Calculated properties

Formula  Symmetry  System  Functional  net magnetization [Bohr magnetons per atom]
NbZrTi2O8  P422, no. 89  -  DFT-HSE06  0.08
Fe2CoPd  I4/mmm, no. 139  fixed Fe2CoNi cell  DFT-r2SCAN  1.86
Rh5Ni3  I-4m2  -  DFT-HSE06  0.96
HgMnSeTe  P3m1, no. 156  -  DFT-r2SCAN  1.25